compound & space group & case & method & remark & shortest distance between two atoms [Å] \\
\hline
thortveitite-type scandium pyrogermanate & - & - & HSE & - & 1.721 \\
CrHf2In(110) surface & P4/mmm, No. 123 & 9.2 Å slab & GGA-PBEsol & doubtful: the cells may be in different spin or electronic states, so their differences needn't come from the stated change & 2.550 \\
As4MoV & Cm, No. 8 & - & r²SCAN & - & 2.456 \\
In3Al2AsSb4 & C2 & - & HSE & - & 2.492 \\
CrRh2Te4 & C2/m, No. 12 & - & GGA-PBEsol & - & 2.632 \\
AlO3V & P2_1/m, No. 11 & - & HSE & not the ground state & 1.767 \\
CoFePt2 & Cm, No. 8 & - & GGA-PBEsol & - & 2.527 \\
O4TiV & C2/m, No. 12 & - & HSE & - & 1.648 \\
Pb4SnS4Se & Cm & - & HSE & - & 2.830 \\
FeCo4Ge & C2/m & - & GGA-PBEsol & - & 2.428 \\
Ni5Pt2 & C2/m, No. 12 & - & GGA-PBEsol & - & 2.438 \\
MoN7Ti4Zr2 & C2/m, No. 12 & - & GGA-PBEsol & - & 2.034 \\
AlCa2Zn3 & Cm, No. 8 & - & r²SCAN & - & 2.607 \\
BaRh2Si2 & P2_1/c, No. 14 & - & r²SCAN & - & 2.317 \\
Cs2K2O4Os & C2/m, No. 12 & - & HSE & - & 1.885 \\
Au3BiInSb & P2_1/m, No. 11 & - & GGA-PBEsol & - & 2.745 \\